r²SCAN+rVV10 gives Ta(NtBu)(NEt2)3 adsorbed on β-Si3N4(0001) with 6.0 F and 6.0 NH per nm² (coverage 0.67 per nm², intact) a minimum non-bonding separation of adsorbate H from surface F of 2.36 Å and a largest Ta-N bond length change upon adsorption of 0.011 Å.